Simulation summary

Task: estimate the r2SCAN result for cubic Ba₂GaTaO₆ in Fm-3m.
Answer: clamped-ion dielectric permittivity ε(∞) 4.49, lowest optical phonon frequency ω_opt(Γ) 132 1/cm and maximum zone-center phonon frequency with LO-TO splitting 789 1/cm

Q: What does r2SCAN give for the orthorhombic Ru₇PtB₁₆(110) surface in Imm2?
A: The specific surface energy is 1.72 J m⁻².

Task: estimate the r2SCAN+rVV10 result for tetragonal HfNF in P4/mmm (face: (0 0 1)).
Answer: weighted surface energy of the Wulff shape 1.43 J m⁻², relative area of the most exposed facet family in the Wulff construction 41 %, flatness of the crystal's equilibrium form 1.22, crystal elongation from the Wulff construction 1, sphericity of the equilibrium crystal shape 0.91 and ΔEf (5 nm particle) -2.602 eV per atom

Q: What does r2SCAN+rVV10 give for orthorhombic Cs₄NaBiNbO₃ in Cmc2₁?
A: The theoretical E_gap is 0.00 eV.

Q: What does r2SCAN give for Ca15Ti15Ru2O48 in P1?
A: The net magnetization is 0.00 μB per atom.

Q: What does GW (G₀W₀@r2SCAN) give for Li4BeO3 in Cccm?
A: The theoretical E_gap is 8.75 eV.

Q: What does HSE06 give for monoclinic tritin tetroxide (Sn₃O₄) in P2₁/c?
A: The theoretical direct band gap is 2.76 eV.

Task: estimate the r2SCAN result for the (116) surface of TaRe2 in I4/mmm.
Answer: E_vac − EF 4.38 eV

Task: estimate the r2SCAN result for tetragonal RhIrP in P4₂/mmc.
Answer: K0 275 GPa

Task: estimate the r2SCAN result for the tetragonal ScCo₂Si₂(103) surface in I4/mmm (spin-unpolarized).
Answer: E_vac − EF 4.46 eV

Task: estimate the r2SCAN result for trigonal NaTi₉Ta₄NS₂₅ in P3.
Answer: net magnetization 0.00 μB per atom

Task: estimate the r2SCAN result for Sr4TcO6 in R-3c.
Answer: net magnetization 0.00 μB per atom